Simulation summary

[SOGGA11] Ti3Ir2ZnGa2Al (Amm2): formation energy from the elements = -0.63 eV/atom
[DFT-LDA] Pt2S3Te (P3m1): density of states within about 0.2 eV of the Fermi energy = 0.226 states/eV per atom
[r²SCAN] Ga1 In1 N5 Sc3 (Imm2, #44): calculated band gap = 1.55 eV
[LAK] Sc1 Ti5 (P-62m, #189): density of states within about 0.2 eV of the Fermi energy = 0.819 states/eV per atom
[GGA-PBEsol] Lu2PdAg (P4/mmm), +1.5% uniaxial strain along [110], other dimensions held: softest optical mode frequency at q = 0 (negative if unstable) = 65.49 cm^-1
[r2SCAN+SOC] KLiAgVTe4 (I-4): V/N = 32.9 Å³/atom
[GGA-PBEsol] Ba2 Ca1 S3 (P-3m1, #164): average high-frequency dielectric constant = 5.162, n_∞ (orientational average) = 2.272, extraordinary minus ordinary refractive index = 0.016
[PET-OMAD-S (machine-learned potential)] Al2 Co1 Fe1 (Fm-3m, #225), at 10 GPa: v_L (polycrystal) = 7.928 km/s, polycrystalline transverse sound velocity = 4.565 km/s, Debye temperature derived from elastic moduli = 683.5 K
[HSE] Cr2Sn3Ge (Amm2): polycrystalline transverse sound velocity = 2.988 km/s, Debye temperature derived from elastic moduli = 382.9 K
[HSE] Hf2 Ir3 Sc1 (P4/mmm, #123): softest optical mode frequency at q = 0 (negative if unstable) = 58.69 cm^-1
[r²SCAN] C4 Si1 Ta1 V2 (P3m1, #156) (remark: without LO-TO splitting): highest-frequency Γ mode without LO–TO splitting = 746 cm^-1
[r²SCAN] Ag1 W5 (Cmmm, #65): lattice parameter a = 4.553 Å, cell parameter along the b axis = 9.329 Å, c = 4.571 Å, density = 17.57 g/cm³, ⟨d_NN⟩ = 2.721 Å, smallest first-neighbour distance of tungsten = 2.677 Å